{"formula": "NdCoSi3", "sg": "I4mm", "xc": "r2SCAN meta-GGA", "remark": "4f moments left out", "net spin moment [Bohr magnetons per atom]": 0.00}